Crystal; Space group; System; Method; Remark; Result
alphaII-vanadium oxyphosphate; -; vanadium vacancy, under the most favorable growth conditions for the defect; r2SCAN+rVV10 with HSE06 band edges; further charges may be stable; "defect formation energy at the valence band maximum (q = +1) 6.27 eV; defect formation energy at the valence band maximum (q = 0) 7.14 eV; defect formation energy at the valence band maximum (q = -1) 8.61 eV; defect formation energy at the valence band maximum (q = -2) 11.41 eV; defect formation energy at the valence band maximum (q = -3) 14.46 eV; defect formation energy at the valence band maximum (q = -4) 16.69 eV"
Mg3BN3; P4/mmm; Si on B's site, in the growth that favours it most; r2SCAN with HSE06 band edges; further charges may be stable; "defect formation energy at the valence band maximum (q = -1) 3.43 eV; defect formation energy at the valence band maximum (q = -2) 4.51 eV; defect formation energy at the valence band maximum (q = -3) 6.34 eV"
Co₅Ta₄As₅; No. 82; tin on the arsenic site, Wyckoff site 8g, x = 0.09, y = 0.21, z = 0.75, growth conditions minimizing the defect's E_form; r2SCAN with HSE06 band edges; further charges may be stable; "defect formation energy at the valence band maximum (q = 0) 0.74 eV; defect formation energy at the valence band maximum (q = -1) 1.70 eV"
Al₂CaBa₂As₄; No. 12; aluminum vacancy, under the most favorable growth conditions for the defect; r2SCAN+rVV10 with HSE06 band edges; further charges may be stable; "defect formation energy at the valence band maximum (q = +3) 1.73 eV; defect formation energy at the valence band maximum (q = 0) 1.35 eV; defect formation energy at the valence band maximum (q = -1) 1.39 eV; defect formation energy at the valence band maximum (q = -2) 2.21 eV; defect formation energy at the valence band maximum (q = -3) 3.14 eV"
ordered CdTe₀.₇₅Se₀.₂₅; No. 25; lithium on the cadmium site, 1b site (0, 0.5, 0.04), under growth conditions most favorable to the defect; r2SCAN+rVV10 with HSE06 band edges; further charges may be stable; "defect formation energy at the valence band maximum (q = 0) 0.89 eV; defect formation energy at the valence band maximum (q = -1) 0.99 eV"
Dy₂OS₂; No. 14; dysprosium self-interstitial, under the most favorable growth conditions for the defect; r2SCAN with HSE06 band edges; further charges may be stable; "defect formation energy at the valence band maximum (q = +3) -0.80 eV; defect formation energy at the valence band maximum (q = +2) 1.37 eV; defect formation energy at the valence band maximum (q = +1) 3.92 eV; defect formation energy at the valence band maximum (q = 0) 6.43 eV; defect formation energy at the valence band maximum (q = -1) 10.02 eV"
ZnSiAsP; No. 9; zinc vacancy, under the most favorable growth conditions for the defect; r2SCAN with HSE06 band edges; further charges may be stable; "defect formation energy at the valence band maximum (q = +2) 2.50 eV; defect formation energy at the valence band maximum (q = +1) 3.01 eV; defect formation energy at the valence band maximum (q = 0) 2.82 eV; defect formation energy at the valence band maximum (q = -1) 2.85 eV; defect formation energy at the valence band maximum (q = -2) 3.31 eV"
HfTiO4; P-1; O vacancy, site 2i at 0.29 0.04 0.38, in the growth that favours it most; r2SCAN with HSE06 band edges; further charges may be stable; "defect formation energy at the valence band maximum (q = +2) -5.47 eV; defect formation energy at the valence band maximum (q = +1) -2.03 eV; defect formation energy at the valence band maximum (q = 0) 1.67 eV"
Mg₆Se₅S; No. 12; fluorine on the sulfur site, under the most favorable growth conditions for the defect; r2SCAN with HSE06 band edges; -; "defect formation energy at the valence band maximum (q = +1) -1.04 eV; defect formation energy at the valence band maximum (q = 0) 1.73 eV; defect formation energy at the valence band maximum (q = -1) 5.05 eV"
Ag2Mo2O7; P-1; Ta on Mo's site, site 2i at 0.24 0.73 0.04, in equilibrium with the phases into which the crystal would decompose; r2SCAN with HSE06 band edges; -; "defect formation energy at the valence band maximum (q = +1) 1.88 eV; defect formation energy at the valence band maximum (q = 0) 1.42 eV; defect formation energy at the valence band maximum (q = -1) 2.40 eV"
yttrium molybdate; No. 32; zirconium on the yttrium site, 4c site at fractional coordinates (0.19, 0.5, 0.47), growth optimized for forming this defect; r2SCAN with HSE06 band edges; further charges may be stable; "defect formation energy at the valence band maximum (q = +1) -2.66 eV; defect formation energy at the valence band maximum (q = 0) 1.06 eV"
aluminium selenide; No. 9; fluorine on the selenium site, Wyckoff 4a (0.14, 0.42, 0.36), at the chemical potential limit that most favors the defect; r2SCAN+rVV10 with HSE06 band edges; further charges may be stable; "defect formation energy at the valence band maximum (q = +1) -0.48 eV; defect formation energy at the valence band maximum (q = -1) 3.66 eV"